Simulation summary

Cd substituting for In (next to 4 As) in In5As3S3 in Pm (1 in 15) was studied in SevenNet-0 (machine-learned potential), where its substitution energy equals 0.10 eV.
Within vdW-DF-C09, Pb substituting for Si (Pb(Si)) in Cu4Nb5Si4 in I4/m (on 1 of 12 sublattice sites) (remark: doubtful: it includes the strain energy of another functional's geometry) is found to have a substitution energy of 3.51 eV.
Ge substituting for Te (Ge(Te)) in PtTe2 in P-3m1 (on 1 of 18 sublattice sites) was studied in GGA-PBEsol, where its substitution energy equals 0.23 eV.
Within PET-OMAD-S (machine-learned potential), Al substituting for Sn (Al(Sn)) in stannite SnCdCu2Se4 in I-42m (on 1 of 4 sublattice sites) is found to have a substitution energy of -1.14 eV.
Te substituting for As (Te(As)) (next to 3 Ga and 1 In) in GaIn3PAs3 in P3m1 (on 1 of 12 sublattice sites) was studied in r2SCAN+D3(BJ)+SOC (remark: doubtful: it includes the strain energy of another functional's geometry), where its substitution energy equals 0.62 eV.
Within vdW-DF3-opt1, Cl substituting for F (Cl(F)) in Cs4HF3 in Pm-3m (on 1 of 12 sublattice sites) is found to have a substitution energy of 1.64 eV.
Within PET-OMat-S (machine-learned potential), As substituting for Se (As(Se)) (3-fold site) in a sheet of Bi2Sb2Se3Te3 (on 1 of 6 sublattice sites) is found to have a substitution energy of 0.99 eV.
Within TM, W substituting for V in Ta5VCN5 in P3m1 (1 in 4) (remark: doubtful: it includes the strain energy of another functional's geometry) is found to have a substitution energy of 1.22 eV.
Cl substituting for O (Cl(O)) in ZnMg3O4 in P-43m (on 1 of 16 sublattice sites) was studied in r²SCAN, where its substitution energy equals 4.01 eV.
Within WC, Mo substituting for Ru (Mo(Ru)) in marcasite-type RuN2 (on 1 of 8 sublattice sites) (remark: doubtful: it includes the strain energy of another functional's geometry) is found to have a substitution energy of -0.66 eV.
S substituting for Se (6-fold site) in rhombohedral Bi2Se3 in R-3m (1 in 21) was studied in PBEsol+D3(BJ) (remark: doubtful: it includes the strain energy of another functional's geometry), where its substitution energy equals -0.24 eV.
Within MACE-MPA-0 (machine-learned potential), vanadium substituting for Sn in SnHgCu2Te4 in I-42m (on 1 of 4 sublattice sites) is found to have a substitution energy of 0.39 eV.
V substituting for Mo in TiMoSi in Pnma (1 in 8) was studied in r2SCAN+D3(BJ)-ATM+SOC (remark: doubtful: it includes the strain energy of another functional's geometry), where its substitution energy equals -0.41 eV.
Hf substituting for Zr (Hf(Zr)) in AlTa2ZrC2 in P63/mmc (on 1 of 8 sublattice sites) was studied in LDA (remark: doubtful: it includes the strain energy of another functional's geometry), where its substitution energy equals -0.17 eV.
Sc substituting for Ca (Sc(Ca)) (next to 4 Ca and 12 Pt) in InPt8Ca3 in Cm (on 1 of 9 sublattice sites) was studied in GGA-PBEsol, where its substitution energy equals 0.14 eV.
Within r²SCAN, Co substituting for Ni (site 2 of 3) in Ti4RuNi3 in P4/mmm (1 in 12) (remark: doubtful: the cells may be in different spin or electronic states, so their differences needn't come from the stated change) is found to have a substitution energy of -0.22 eV.
Within HSE, F substituting for S (F(S)) in tolovkite (IrSbS) in P213 (on 1 of 8 sublattice sites) (remark: doubtful: it includes the strain energy of another functional's geometry) is found to have a substitution energy of 0.54 eV.
Within GAM, F substituting for O in cubic CdO2 in Pa-3 (1 in 16) is found to have a substitution energy of -2.00 eV.
Within GGA-PBEsol, S substituting for Sb (S(Sb)) in zinc blende GaSb in F-43m (on 1 of 16 sublattice sites) (remark: doubtful) is found to have a substitution energy of 0.01 eV.
Within PET-MAD-S 1.6 (machine-learned potential), Sc substituting for Sr (Sc(Sr)) (14-fold site) in Ga5InSr3Ba2 in P-6m2 (on 1 of 12 sublattice sites) is found to have a substitution energy of 0.58 eV.
Ga substituting for Sn (Ga(Sn)) in a sheet of Sn2MoHfSe8 (on 1 of 6 sublattice sites) was studied in GGA-PBEsol (remark: doubtful: the cells may differ in a second way, such as a distortion that only some of them made, so their differences needn't come from the stated change), where its substitution energy equals -0.01 eV.
Within HSE, Zn substituting for In (site 1 of 5) in Cu11In9 in P2/m (1 in 18) is found to have a substitution energy of -0.20 eV.
Sn substituting for Ge (Sn(Ge)) (site 2 of 3) in ZnPd3La2Ge4 in C222 (on 1 of 12 sublattice sites) was studied in r²SCAN, where its substitution energy equals 0.22 eV.
Within HSE, vanadium substituting for Ta (4-fold site) in Ta10Ge5Si in F222 (on 1 of 20 sublattice sites) is found to have a substitution energy of -0.15 eV.
Within HSE, H substituting for O (site 3 of 4) in Sr2GeO4 in P21/c (1 in 16) is found to have a substitution energy of 4.97 eV.
Au substituting for Ag (Au(Ag)) in Ag2LaMg in P63/mmc (on 1 of 16 sublattice sites) was studied in HSE (remark: doubtful: it includes the strain energy of another functional's geometry), where its substitution energy equals -1.00 eV.
Within SevenNet-l3i5 (machine-learned potential), Cl substituting for O (site 3 of 4) in Ba2LaCu3O7 in P4mm (1 in 28) is found to have a substitution energy of 1.33 eV.
Within rVV10, Pb substituting for In (Pb(In)) (site 5 of 6) in In6PAs2Sb3 in P1 (on 1 of 12 sublattice sites) (remark: doubtful: it includes the strain energy of another functional's geometry) is found to have a substitution energy of 0.79 eV.
Within PET-OMat-S (machine-learned potential), Nb substituting for Ta (Nb(Ta)) in FeRuTaSc in F-43m (on 1 of 8 sublattice sites) is found to have a substitution energy of 0.33 eV.
Ge substituting for Ga (6-fold site) in KGa3 in F222 (1 in 18) was studied in PET-OMAD-S (machine-learned potential), where its substitution energy equals 0.28 eV.
Re substituting for Al (Re(Al)) (4-fold site) in rhombohedral Al4C3 (on 1 of 28 sublattice sites) was studied in HSE, where its substitution energy equals 4.09 eV.
F substituting for O (F(O)) (next to 3 Al and 1 Mg) in Al3GaMg2O8 in R3m (on 1 of 32 sublattice sites) was studied in r²SCAN, where its substitution energy equals 1.94 eV.